Calculated properties

NiCo2O4 in I41/amd, Pt substituting for Ni, 1 in 4 / DFT-PBEsol / a-axis lattice constant: 5.647 Å / unit-cell edge length c: 8.136 Å / mean dopant–neighbour distance over the 4 closest atoms: 2.034 Å / ΔV/V (per-atom volumes): 2.517 %
SnGeSeTe in No. 6 / DFT-PBEsol / a-axis lattice constant: 4.192 Å / cell length b: 4.192 Å / unit-cell edge length c: 6.154 Å